Calculated properties

Crystal, Space group, System, Method, Remark, Surface energy σ [J m-2], lab value
ordered In0.4Ga0.4Al0.2P, R3m, "(11-20) face, 7.9 Å thick film", PET-OMAD-S (machine-learned potential), -, 0.8, -
orthorhombic tridymite (SiO2), C2221, "(110) face, 4.4 Å thick film", PBEsol, -, 0.5, "SiO2 (phase not stated): mean surface energy 0.2577 J/m² (powder, filler surface in air, sum of dispersion and polar components, gravimetric wetting measurement)"
CoFeB2, Pmc21, "(010) face, 7.8 Å thick film", PBEsol, -, 3.5, -
Li2FCl, P3m1, "(11-20) face, 10.7 Å thick film", r2SCAN, -, 0.0, -
C11b MoSi2, -, "(001) face, 7.8 Å thick film", LDA, doubtful: it includes the strain energy of another functional's geometry, 2.7, -
ZnCuSe2, R3m, "(11-20) face, 3.9 Å thick film", r2SCAN, doubtful: it includes the strain energy of another functional's geometry, 0.4, -
TaSiC2, R3m, "(11-20) face, 6.4 Å thick film", MACE-MPA-0 (machine-learned potential), -, 1.7, -
SnPd2Li, Fm-3m, "(110) face, 9.0 Å thick film", PBE, -, 0.8, -
Hf3P2, Pnma, "(010) face, 3.6 Å thick film", PBEsol, -, 2.2, -
ZnCo, P6/mmm, "(10-10) face, 15.5 Å thick film", PET-OMat-S (machine-learned potential), -, 1.3, -
Ni2YB2C, I4/mmm, "(100) face, 3.5 Å thick film", PBE+rVV10L, doubtful: it includes the strain energy of another functional's geometry, 2.3, -
ordered Zr0.5Ti0.5NbN2, C2/m, "(010) face, 6.3 Å thick film", PBE, -, 2.5, -
Ti2SiGe, C2/m, "(010) surface, 5.5 Å film", PET-OMat-S (machine-learned potential), -, 1.6, -
rock-salt ScN, Fm-3m, "(001) surface, 13.5 Å film", PBE, -, 1.2, -
alpha-As2Te3, -, "(100) face, 20.9 Å thick film", BLYP, doubtful: it includes the strain energy of another functional's geometry, 0.0, -
Ta3CN2, Amm2, "(010) face, 9.2 Å thick film", RPBE, doubtful: it includes the strain energy of another functional's geometry, 3.0, -